DFT results

We ran r²SCAN+rVV10 on GaEt3 adsorbed on hydroxylated wurtzite ZnO(10-10), with 3.0 terminal OH, 3.0 bridging OH and 3.0 H2O per nm² (coverage 0.75 per nm², intact) (remark: not checked against measurements) and found that its adsorption energy (negative if bound) is -1.26 eV.
We ran RPBE-D3//r²SCAN+rVV10 on SiCl2 adsorbed on the fluorinated m-HfO2(-111) surface with a surface F density of 18.3 nm⁻² (coverage 0.76 per nm², intact) (remark: not checked against measurements; the surface is metastable, as it has a lower form) and found that its adsorption energy (negative if bound) is -0.32 eV.